| formula | space group | theory | result |
|---|---|---|---|
| MgRb2P2Se6 | P2_1/c, No. 14 | r²SCAN+rVV10 | electrons per atom (filled shells, Rb 4p) 6.0; band centre from the valence band top (filled shells, Rb 4p) -10.58 eV; electrons per atom (filled shells, P 3p) 3.0; electrons per atom (filled shells, Se 4p) 4.7; band centre from the valence band top (filled shells, Se 4p) -2.06 eV |
| Co5Ga2As | Pbam | r²SCAN | electrons per atom (filled shells, As 4s) 1.5; band centre from the Fermi level (filled shells, As 4s) -12.78 eV; electrons per atom (filled shells, As 4p) 3.6; band centre from the Fermi level (filled shells, As 4p) -5.55 eV |
| intermetallic Mg9Pd11Ga4 | Cmmm, No. 65 | r²SCAN | electrons per atom (filled shells, Pd 4d) 9.5; band centre from the Fermi level (filled shells, Pd 4d) -3.41 eV; electrons per atom (filled shells, Ga 4s) 1.2; band centre from the Fermi level (filled shells, Ga 4s) -7.35 eV; electrons per atom (filled shells, Ga 4p) 2.6; band centre from the Fermi level (filled shells, Ga 4p) -3.61 eV |
| YAgGa2Al2 | P-3m1 | r²SCAN | electrons per atom (filled shells, Y 4d) 2.3; band centre from the Fermi level (filled shells, Y 4d) -2.79 eV; electrons per atom (filled shells, Ag 4d) 9.7; band centre from the Fermi level (filled shells, Ag 4d) -6.00 eV; electrons per atom (filled shells, Ga 4s) 1.1; band centre from the Fermi level (filled shells, Ga 4s) -7.18 eV |
| intermetallic LaMgAl | Imma, No. 74 | r²SCAN | electrons per atom (filled shells, La 5d) 2.5; band centre from the Fermi level (filled shells, La 5d) -1.54 eV; electrons per atom (filled shells, La 4f) 0.1; band centre from the Fermi level (filled shells, La 4f) -0.96 eV; electrons per atom (filled shells, Al 3p) 2.5; band centre from the Fermi level (filled shells, Al 3p) -1.99 eV |
| cerium iron boride CeFe3B2 | Cmmm, No. 65 | r²SCAN | electrons per atom (filled shells, B 2p) 2.6; band centre from the Fermi level (filled shells, B 2p) -3.56 eV |
| full-Heusler SnPd2Sc | - | r²SCAN | electrons per atom (filled shells, Sn 5p) 3.1; band centre from the Fermi level (filled shells, Sn 5p) -3.43 eV |
| AgPtP2O8 | P-1, No. 2 | r²SCAN | electrons per atom (filled shells, O 2p) 4.9; band centre from the Fermi level (filled shells, O 2p) -3.65 eV |
| lanthanum copper oxide La6Cu6O17 | C2/m, No. 12 | r²SCAN | electrons per atom (filled shells, O 2p) 4.8; band centre from the Fermi level (filled shells, O 2p) -2.59 eV |
| lanthanum lutetium sulfide La2LuS3 | P-3m1, No. 164 | r²SCAN | electrons per atom (filled shells, La 5d) 2.1; electrons per atom (filled shells, La 4f) 0.2; band centre from the Fermi level (filled shells, La 4f) -2.36 eV; electrons per atom (filled shells, Lu 5d) 2.1; electrons per atom (filled shells, Lu 4f) 14; band centre from the Fermi level (filled shells, Lu 4f) -6.25 eV |
| lanthanum chromium sulfide LaCrS3 | Pnma, No. 62 | r²SCAN | electrons per atom (filled shells, La 5d) 1.8; electrons per atom (filled shells, La 4f) 0.2; band centre from the valence band top (filled shells, La 4f) -2.27 eV; electrons per atom (filled shells, Cr 3d) 4.7; band centre from the valence band top (filled shells, Cr 3d) -2.53 eV; electrons per atom (filled shells, S 3p) 4.7 |
| intermetallic NiRh4Pt5 | Pmmm, No. 47 | r²SCAN | electrons per atom (filled shells, Ni 3d) 8.7; band centre from the Fermi level (filled shells, Ni 3d) -2.05 eV; electrons per atom (filled shells, Rh 4d) 8.2; band centre from the Fermi level (filled shells, Rh 4d) -2.83 eV; electrons per atom (filled shells, Pt 5d) 8.9; band centre from the Fermi level (filled shells, Pt 5d) -3.83 eV |
| FeNi2Rh3 | Cmmm | r²SCAN | electrons per atom (filled shells, Fe 3d) 6.5; band centre from the Fermi level (filled shells, Fe 3d) -3.40 eV; electrons per atom (filled shells, Ni 3d) 8.7; band centre from the Fermi level (filled shells, Ni 3d) -2.19 eV; electrons per atom (filled shells, Rh 4d) 8.3; band centre from the Fermi level (filled shells, Rh 4d) -2.84 eV |
| YFe10Si2 | Immm | r²SCAN | electrons per atom (filled shells, Y 4d) 2.4; band centre from the Fermi level (filled shells, Y 4d) -2.62 eV; electrons per atom (filled shells, Fe 3d) 6.8; band centre from the Fermi level (filled shells, Fe 3d) -2.54 eV; electrons per atom (filled shells, Si 3p) 3.3; band centre from the Fermi level (filled shells, Si 3p) -4.18 eV |
| SnCdAsP | I2_12_12_1, No. 24 | r²SCAN+rVV10 | electrons per atom (filled shells, Cd 4d) 10; band centre from the valence band top (filled shells, Cd 4d) -8.46 eV; electrons per atom (filled shells, Sn 5s) 1.3; band centre from the valence band top (filled shells, Sn 5s) -8.24 eV; electrons per atom (filled shells, Sn 5p) 2.2; electrons per atom (filled shells, As 4s) 1.7 |
| SnMnCu2Te2S2 | C2, No. 5 | r²SCAN | electrons per atom (filled shells, Cu 3d) 9.8; band centre from the valence band top (filled shells, Cu 3d) -2.03 eV; electrons per atom (filled shells, Mn 3d) 5.3; band centre from the valence band top (filled shells, Mn 3d) -3.41 eV; electrons per atom (filled shells, Sn 5s) 1.4; band centre from the valence band top (filled shells, Sn 5s) -8.40 eV |
| protactinium beryllium silicide Pa3Be2Si4 | C2/m, No. 12 | r²SCAN | electrons per atom (filled shells, Pa 6d) 3.1; band centre from the Fermi level (filled shells, Pa 6d) -2.94 eV; electrons per atom (filled shells, Pa 5f) 1.6; band centre from the Fermi level (filled shells, Pa 5f) -0.92 eV; electrons per atom (filled shells, Si 3p) 2.5; band centre from the Fermi level (filled shells, Si 3p) -3.56 eV |
| intermetallic TiIr2Ga2 | Pmmn, No. 59 | r²SCAN | electrons per atom (filled shells, Ti 3d) 2.7; band centre from the Fermi level (filled shells, Ti 3d) -2.67 eV; electrons per atom (filled shells, Ir 5d) 8.0; band centre from the Fermi level (filled shells, Ir 5d) -3.25 eV; electrons per atom (filled shells, Ga 4s) 1.2; band centre from the Fermi level (filled shells, Ga 4s) -7.07 eV |
| strontium zirconium fluoride Sr2ZrF8 | I-42m, No. 121 | r²SCAN | electrons per atom (filled shells, Zr 4d) 1.4; band centre from the valence band top (filled shells, Zr 4d) -2.55 eV; electrons per atom (filled shells, F 2p) 5.7; band centre from the valence band top (filled shells, F 2p) -1.25 eV |
| C14H14CdN2O5S2 | C2/c, No. 15 | r²SCAN+rVV10 | electrons per atom (filled shells, C 2p) 2.6; band centre from the valence band top (filled shells, C 2p) -5.15 eV; electrons per atom (filled shells, O 2p) 4.8; band centre from the valence band top (filled shells, O 2p) -3.30 eV; electrons per atom (filled shells, S 3p) 3.8; band centre from the valence band top (filled shells, S 3p) -2.52 eV |
| La4NiO8 | Cmmm | r²SCAN+U | electrons per atom (filled shells, O 2p) 4.8; band centre from the valence band top (filled shells, O 2p) -2.05 eV |
| ScMgGa | P63/mmc | r²SCAN | electrons per atom (filled shells, Sc 3d) 1.9; band centre from the Fermi level (filled shells, Sc 3d) -1.25 eV; electrons per atom (filled shells, Ga 4s) 1.4; band centre from the Fermi level (filled shells, Ga 4s) -6.33 eV; electrons per atom (filled shells, Ga 4p) 3.3; band centre from the Fermi level (filled shells, Ga 4p) -1.91 eV |
| Fe2Pd5Au2 | C2/m | r²SCAN | electrons per atom (filled shells, Fe 3d) 6.4; band centre from the Fermi level (filled shells, Fe 3d) -3.89 eV; electrons per atom (filled shells, Pd 4d) 9.4; band centre from the Fermi level (filled shells, Pd 4d) -2.82 eV; electrons per atom (filled shells, Au 5d) 9.7; band centre from the Fermi level (filled shells, Au 5d) -4.72 eV |
| LuFe2B2 | I4/mmm | r²SCAN | electrons per atom (filled shells, B 2p) 2.6; band centre from the Fermi level (filled shells, B 2p) -3.41 eV |
| Ba2GeN2 | Cmce, No. 64 | r²SCAN | electrons per atom (filled shells, N 2p) 4.4; band centre from the Fermi level (filled shells, N 2p) -2.32 eV |
| lanthanum tin antimonide La10Sn3Sb3 | P-62m, No. 189 | r²SCAN | electrons per atom (filled shells, Sn 5p) 3.0; band centre from the Fermi level (filled shells, Sn 5p) -1.58 eV; electrons per atom (filled shells, Sb 5s) 1.5; band centre from the Fermi level (filled shells, Sb 5s) -9.31 eV; electrons per atom (filled shells, Sb 5p) 3.6; band centre from the Fermi level (filled shells, Sb 5p) -2.61 eV |
| intermetallic LuNiPb | P-62m, No. 189 | r²SCAN | electrons per atom (filled shells, Lu 5d) 2.2; band centre from the Fermi level (filled shells, Lu 5d) -2.58 eV; electrons per atom (filled shells, Lu 4f) 14; band centre from the Fermi level (filled shells, Lu 4f) -5.13 eV; electrons per atom (filled shells, Ni 3d) 8.9; band centre from the Fermi level (filled shells, Ni 3d) -1.83 eV |
| Tl3ScB2O6 | P-3m1, No. 164 | r²SCAN | electrons per atom (filled shells, B 2p) 1.1; band centre from the valence band top (filled shells, B 2p) -4.56 eV; electrons per atom (filled shells, O 2p) 4.9; band centre from the valence band top (filled shells, O 2p) -2.82 eV |
| intermetallic Ba3Pt2Sn4 | C2/m, No. 12 | r²SCAN | electrons per atom (filled shells, Ba 5p) 6.0; band centre from the Fermi level (filled shells, Ba 5p) -13.95 eV; electrons per atom (filled shells, Pt 5d) 9.2; band centre from the Fermi level (filled shells, Pt 5d) -3.19 eV; electrons per atom (filled shells, Sn 5s) 1.6; band centre from the Fermi level (filled shells, Sn 5s) -7.30 eV |
| Nb2WFe5B2 | P4/mbm | r²SCAN | electrons per atom (filled shells, Nb 4d) 4.2; band centre from the Fermi level (filled shells, Nb 4d) -2.97 eV; electrons per atom (filled shells, W 5d) 4.9; band centre from the Fermi level (filled shells, W 5d) -3.30 eV; electrons per atom (filled shells, Fe 3d) 6.8; band centre from the Fermi level (filled shells, Fe 3d) -2.39 eV |
| strontium copper platinum oxide Sr2CuPtO6 | P2_1/c, No. 14 | r²SCAN+U | electrons per atom (filled shells, Cu 3d) 9.1; band centre from the Fermi level (filled shells, Cu 3d) -3.89 eV; electrons per atom (filled shells, Pt 5d) 7.1; band centre from the Fermi level (filled shells, Pt 5d) -5.13 eV; electrons per atom (filled shells, O 2p) 5.0; band centre from the Fermi level (filled shells, O 2p) -2.65 eV |
| intermetallic Y4RhCu2Zn | R-3m, No. 166 | r²SCAN | electrons per atom (filled shells, Zn 3d) 9.9; band centre from the Fermi level (filled shells, Zn 3d) -7.19 eV |